{"formula": "the gas-phase reaction SnH3(OtBu) → SnH3(OH) + Me2C=CH2", "xc": "transition-state theory on ωB97M(2)//PBE0-D3(BJ)", "remark": "not checked against measurements", "log10 of the high-pressure rate constant in s⁻¹ (200 °C)": -13.1, "log10 of the high-pressure rate constant in s⁻¹ (300 °C)": -8.3, "log10 of the high-pressure rate constant in s⁻¹ (400 °C)": -5.0}
{"formula": "gas-phase reaction Ge(tBu)Cl3 → GeHCl3 + Me2C=CH2", "xc": "transition-state theory on CCSD(T)//PBE0-D3(BJ)", "remark": "not checked against measurements", "log10 of the high-pressure rate constant in s⁻¹ (200 °C)": -27.4, "log10 of the high-pressure rate constant in s⁻¹ (300 °C)": -20.2, "log10 of the high-pressure rate constant in s⁻¹ (400 °C)": -15.2}
{"formula": "gas-phase reaction SiF3(NEt2) → SiHF3 + EtN=CHMe", "xc": "transition-state theory on CCSD(T)//PBE0-D3(BJ)", "remark": "not checked against measurements", "log10 of the high-pressure rate constant in s⁻¹ (200 °C)": -21.1, "log10 of the high-pressure rate constant in s⁻¹ (300 °C)": -15.1, "log10 of the high-pressure rate constant in s⁻¹ (400 °C)": -10.9}
{"formula": "the gas-phase reaction PH2Me → PH + CH4", "xc": "transition-state theory on CCSD(T)//PBE0-D3(BJ)", "remark": "not checked against measurements; the products need a change of spin", "log10 of the high-pressure rate constant in s⁻¹ (200 °C)": -14.8, "log10 of the high-pressure rate constant in s⁻¹ (300 °C)": -9.7, "log10 of the high-pressure rate constant in s⁻¹ (400 °C)": -6.2}
{"formula": "the gas-phase reaction TeHCl → Te + HCl", "xc": "transition-state theory on ωB97M-V//PBE0-D3(BJ)", "remark": "not checked against measurements; spin-contaminated; the products need a change of spin", "log10 of the high-pressure rate constant in s⁻¹ (200 °C)": -5.0, "log10 of the high-pressure rate constant in s⁻¹ (300 °C)": -1.8, "log10 of the high-pressure rate constant in s⁻¹ (400 °C)": 0.4}
{"formula": "gas-phase reaction BiH2(OtBu) → BiH2(OH) + Me2C=CH2", "xc": "transition-state theory on CCSD(T)//PBE0-D3(BJ)", "remark": "not checked against measurements", "log10 of the high-pressure rate constant in s⁻¹ (200 °C)": -12.9, "log10 of the high-pressure rate constant in s⁻¹ (300 °C)": -8.3, "log10 of the high-pressure rate constant in s⁻¹ (400 °C)": -5.0}
{"formula": "gas-phase reaction In(nPr)3 → InH(nPr)2 + propene", "xc": "transition-state theory on PBE0-D3(BJ)", "remark": "not checked against measurements", "log10 of the high-pressure rate constant in s⁻¹ (200 °C)": -1.8, "log10 of the high-pressure rate constant in s⁻¹ (300 °C)": 1.0, "log10 of the high-pressure rate constant in s⁻¹ (400 °C)": 2.9}
{"formula": "gas-phase reaction PbH2 → Pb + H2", "xc": "transition-state theory on CCSD(T)//PBE0-D3(BJ)", "remark": "not checked against measurements; the products need a change of spin", "log10 of the high-pressure rate constant in s⁻¹ (200 °C)": 2.9, "log10 of the high-pressure rate constant in s⁻¹ (300 °C)": 4.7, "log10 of the high-pressure rate constant in s⁻¹ (400 °C)": 6.0}